## Cu diffusion along the Σ5 (001) twist grain boundary in fcc Ir
r2SCAN results
remark: this method missed its lab check
relative energy of substitutional Cu, referenced to the most stable Cu state there: 0.00 eV
relative stability of the Cu_Ir–V_Ir pair (energy above the most stable Cu state there): 1.32 eV
E(Cu interstitial or interstitialcy) − E(most stable Cu state there): 1.77 eV

## Ag-doped (21-31) twin boundary in hcp Ru, 1.07 solute atoms per nm²
RPBE results
remark: the same calculation in r2SCAN missed its lab check
strongest-binding-site segregation energy, relative to the most stable site in bulk Ru (negative if bound): -0.91 eV

## W [Im-3m], solute Mo on the (110) surface, unreconstructed, with the step along [1-11], on the vicinal (5 4 -1) surface with terraces 11.6 Å wide, one Mo per 8.2 Å of step, with Mo in place of a top-layer W atom at the step's foot
PBEsol results
height relative to the unrelaxed step edge: -2.19 angstrom
signed horizontal distance from the ideal, unrelaxed step edge (downhill positive): 1.32 angstrom
shortest Mo-W interatomic distance: 2.67 angstrom

## monoclinic HfO2 [P21/c], La on Hf's site next to interstitial F, in its lowest form at each charge
r2SCAN results
remark: not checked against measurements
lowest principal elastic dipole moment at charge -2 and E<sub>F</sub> = E<sub>v</sub> (positive sign: defect expands the lattice): 18.9 eV
elastic dipole tensor, middle principal component, q = -2, E<sub>F</sub> at VBM, positive if the defect expands the lattice: 22.3 eV
maximum eigenvalue of the elastic dipole tensor P<sub>ij</sub> for q = -2 and E<sub>F</sub> = E<sub>VBM</sub> (positive = expansive): 29.6 eV

## zircon (ZrSiO<sub>4</sub>), Si-site Al, charge 0, spin 1/2, about Cs symmetry, nucleus: Al with 4 O at 1.70 to 1.82 Å, part of the defect, 1.82 Å from the atom with the most spin
HSE06 results
remark: a lower, rearranged state exists; the isotropic part lacks core polarization
²⁷Al principal hyperfine constant A<sub>ii</sub> (smallest in magnitude): -18.9 MHz
intermediate-magnitude principal value of the ²⁷Al hyperfine tensor: -22.8 MHz
aluminum-27 A-tensor principal value with the largest magnitude: -23.6 MHz

## Ni3Si [Pm-3m], Cl trapped at a vacancy of Si, Cl next to 12 Ni, including the vacancy's formation, Cl taken from Cl2 gas, removed Si referred to the pure element
RPBE on rescaled r2SCAN geometries results
remark: not checked against measurements
solution energy without ZPE correction: 4.56 eV
solution energy including r2SCAN zero-point energy: 4.57 eV

## amorphous GeSe, reaction Ge-Se + CH3OH → Ge-OCH3 + H-Se of one molecule with one Ge-Se bond, mean over 3 typical bonds
rev-vdW-DF2 on r2SCAN+rVV10 geometries results
remark: the same calculation in r2SCAN+rVV10 missed its lab check on reaction energies; a learned potential made the glass; many such bonds gave no path; at some sites the search may have missed a lower form; at some sites it includes a lasting rearrangement of the glass
reaction energy ΔE referenced to the isolated molecule and the bare glass, negative if favorable: 1.52 eV

## Si–Si cleavage step in silicon wet etching by aqueous OH⁻ with N(CH<sub>3</sub>)<sub>4</sub>⁺ (cluster model SiH(SiH<sub>3</sub>)(OH)-SiH<sub>3</sub>), 3 further explicit waters, etchant at 1 mol/L, its parts already together, associative path
ωB97M-V/C-PCM//B3LYP-D4 results
remark: this method missed its lab check
G(product complex) − G(separated reactants) at 25 °C: -112.0 kJ/mol

## zinc-blende AlAs [F-43m], C on As's site next to Te on As's site, charge 0, Cs symmetry, local vibrational mode: the 10th highest of 13 found about its light atoms, mostly of atoms other than the defect's C, in a phonon gap
r2SCAN results
remark: its lab check passed, but had no case like this; further local modes may be missing
mode frequency (harmonic): 272 cm^-1
harmonic frequency with ¹³C substituted for ¹²C at the defect C atom: 272 cm^-1

## intermediate in the aqueous cleavage of the Si-H bond of SiH2(SiH3)-H (a cluster model of silicon) by F⁻ with NH4⁺, 3 further explicit waters, etchant at 1 mol/L, its parts already together, associative path; at this point: adduct
ωB97M-V/SMD//B3LYP-D4 results
Wiberg bond index of the Si–H bond to the leaving group: 0.92
IAO partial charge of the central Si: 0.54 e
net atomic charge of the leaving H from IAO population analysis: -0.18 e
Wiberg index of the Si–F bond just formed: 0.24

## a-In–Ga–Zn–O with cation ratio In:Ga:Zn = 2:1:2, In atom (neighbours O at 2.09, 2.12, 2.18 and 2.18 Å; H at 1.81 Å; nearest metal Zn at 2.87 Å; 1.81 Å from the defect) at interstitial H (charge -1; as H on metal; nearest metals In at 1.8 Å, Zn at 1.9 Å, Ga at 2.7 Å, Zn at 2.8 Å and In at 3.6 Å)
LAK on r2SCAN geometries results
remark: such values missed their lab check, which had only other elements; a learned potential made the glass; usually not the lowest form at this charge; includes a lasting rearrangement of the glass
¹¹⁵In C_Q: 276 MHz
asymmetry parameter of the nuclear quadrupole interaction: 0.57

## wurtzite Al<sub>0.67</sub>Sc<sub>0.33</sub>N(0001) sandwiched between short-circuited Ru(0001) electrodes, 8 cation planes thick, ordered alloy with zigzag chains of the rarer cation, hcp Ru strained to fit the film, abrupt single-domain model, with 1/3 N added for each outermost cation at its top interface, polarized toward the top interface, at the interface that the polarization points toward
r2SCAN+rVV10 results
remark: not checked against measurements
Sc(film)–Ru(electrode) contacts per unit interface area: 13.3 per nm²
d<sub>min</sub>(Sc_film–Ru_electrode): 2.87 angstrom
avg. contact length, film Sc to electrode Ru: 3.31 angstrom

## amorphous InGaZnO4 (cooled at 3 K/ps), O atom (bonded to 2 In, 1 Ga and 1 Zn at 1.88 to 2.25 Å), defect-free, quenched sample 6
LAK on r2SCAN geometries results
remark: such values missed their lab check; a learned potential made the glass
nuclear quadrupole coupling constant C_Q of ¹⁷O: -2.34 MHz

## Ni(CH<sub>2</sub>CHCH<sub>2</sub>)<sub>2</sub>* → Ni(CH<sub>2</sub>CHCH<sub>2</sub>)(CH<sub>2</sub>CHCH)* + H* step on Si-terminated NiSi<sub>2</sub>(111) at a CH<sub>3</sub> precoverage of 5.2 nm⁻², 1.15 nm² cell
RPBE//rev-vdW-DF2 results
apparent activation barrier, referenced to the gas-phase reactant: 1.98 eV
coverage-induced shift of the transition-state energy from its clean-surface value, both relative to the gas phase: 2.09 eV

## polar orthorhombic (Pca21) HfO2 with Y on 12.5% of the cation sites and compensating vacancies on 3.12% of the O sites, (001) film at -2% biaxial strain, one quasi-random Hf28Y4O62 cell, single domain, axis 1 the long one and 3 along the polarization as counted from fluorite
r2SCAN+rVV10 results
remark: not checked against measurements
piezoelectric modulus d<sub>33</sub>,f of a laterally clamped film along the surface normal: -0.79 pm/V

## monoclinic zirconia [P2<sub>1</sub>/c, monoclinic], O-site C complexed with Zr-site Ga, charge +2, spin 1/2, on the O site with 3 Zr at a mean 2.09 Å, about C1 symmetry, nucleus: Zr with 7 O at 2.05 to 2.30 Å, 3.47 Å from the atom with the most spin
PBEsol on HSE06 geometries results
remark: the isotropic part is numerically unsure by about 3 MHz; the isotropic part lacks core polarization
⁹¹Zr Fermi contact term A<sub>iso</sub>: -13.0 MHz